LiNbSe3 [R3c] by PBEsol+DMFT → largest lasting moment of a d shell in the paramagnet 0.027 μB, largest instantaneous moment of a d shell 1.680 μB
HfWNb2C4 [Pmmm] by PBEsol+DMFT → largest lasting moment of a d shell in the paramagnet 0.000 μB, largest instantaneous moment of a d shell 1.653 μB, mass enhancement of the quasiparticles 1.033
Y2NiIn [P4/mmm] by PBEsol+DMFT → largest lasting moment of a d shell in the paramagnet 0.075 μB, largest instantaneous moment of a d shell 1.006 μB, mass enhancement of the quasiparticles 1.094
ordered W0.5Mo0.5S1.5Se0.5 [P3m1], uniaxial strain ∥ [0001]: +2.4% by PBEsol+DMFT → largest lasting moment of a d shell in the paramagnet 0.036 μB, largest instantaneous moment of a d shell 1.728 μB
Fe3Cu3Sb2As [P-6] by PBEsol+DMFT (remark: not the ground state) → largest lasting moment of a d shell in the paramagnet 2.538 μB, largest instantaneous moment of a d shell 2.721 μB
HfTaNi4Si4 [Cmmm] by PBEsol+DMFT → largest lasting moment of a d shell in the paramagnet 0.052 μB, largest instantaneous moment of a d shell 0.954 μB, mass enhancement of the quasiparticles 1.125
SrCr2C2 [I4/mmm], (001) plane strained biaxially by +1% by PBEsol+DMFT → largest lasting moment of a d shell in the paramagnet 0.566 μB, largest instantaneous moment of a d shell 1.966 μB, mass enhancement of the quasiparticles 1.502
TiMoSi3C5 [P3m1], +2% biaxial strain in the (0001) plane by PBEsol+DMFT → largest lasting moment of a d shell in the paramagnet 0.269 μB, largest instantaneous moment of a d shell 1.773 μB, mass enhancement of the quasiparticles 1.144
Cs2KMoF6 [Fm-3m] by PBEsol+DMFT → largest lasting moment of a d shell in the paramagnet 2.858 μB, largest instantaneous moment of a d shell 2.952 μB
TiRu7 [Fm-3m] by PBEsol+DMFT → largest lasting moment of a d shell in the paramagnet 0.126 μB, largest instantaneous moment of a d shell 1.593 μB, mass enhancement of the quasiparticles 1.214
TaNiCo4 [F-43m] by PBEsol+DMFT → largest lasting moment of a d shell in the paramagnet 0.484 μB, largest instantaneous moment of a d shell 1.508 μB, mass enhancement of the quasiparticles 1.839
Rb2TlRhF6 [Fm-3m] by PBEsol+DMFT → largest lasting moment of a d shell in the paramagnet 0.037 μB, largest instantaneous moment of a d shell 0.820 μB
TiPtSSe3 [Pm], (100) plane strained biaxially by -0.75% by PBEsol+DMFT → largest lasting moment of a d shell in the paramagnet 0.000 μB, largest instantaneous moment of a d shell 1.484 μB
NiMoO3 [R-3], (0001) plane strained biaxially by -1% by PBEsol+DMFT → largest lasting moment of a d shell in the paramagnet 1.710 μB, largest instantaneous moment of a d shell 1.829 μB
V6CuAu [Pm-3] by PBEsol+DMFT → largest lasting moment of a d shell in the paramagnet 0.506 μB, largest instantaneous moment of a d shell 1.975 μB, mass enhancement of the quasiparticles 1.501
Zr2RuVN4 [P3m1] by PBEsol+DMFT → largest lasting moment of a d shell in the paramagnet 0.204 μB, largest instantaneous moment of a d shell 1.700 μB, mass enhancement of the quasiparticles 1.159
Ti4Pt [R-3m] by PBEsol+DMFT → largest lasting moment of a d shell in the paramagnet 0.258 μB, largest instantaneous moment of a d shell 1.687 μB, mass enhancement of the quasiparticles 1.241
NiVP2 [P63/mmc] by PBEsol+DMFT → largest lasting moment of a d shell in the paramagnet 0.150 μB, largest instantaneous moment of a d shell 1.808 μB, mass enhancement of the quasiparticles 1.186
NiCu2Al3 [P-3m1] by PBEsol+DMFT → largest lasting moment of a d shell in the paramagnet 0.017 μB, largest instantaneous moment of a d shell 0.919 μB, mass enhancement of the quasiparticles 1.037
HfTiO4 [I41/amd] by PBEsol+DMFT → largest lasting moment of a d shell in the paramagnet 0.022 μB, largest instantaneous moment of a d shell 1.219 μB
L12 Mn3Ge [Pm-3m], -1.2% uniaxial strain along [001] by PBEsol+DMFT → largest lasting moment of a d shell in the paramagnet 2.855 μB, largest instantaneous moment of a d shell 3.209 μB
ScCo2Sn [Fm-3m], (001) plane strained biaxially by +3% by PBEsol+DMFT → largest lasting moment of a d shell in the paramagnet 0.525 μB, largest instantaneous moment of a d shell 1.456 μB, mass enhancement of the quasiparticles 2.156
Ni2Ge [P63/mmc] by PBEsol+DMFT → largest lasting moment of a d shell in the paramagnet 0.080 μB, largest instantaneous moment of a d shell 0.994 μB, mass enhancement of the quasiparticles 1.353
Mg3Mn3Se4Te2 [P3m1] by PBEsol+DMFT (remark: not the ground state) → largest lasting moment of a d shell in the paramagnet 4.830 μB, largest instantaneous moment of a d shell 4.848 μB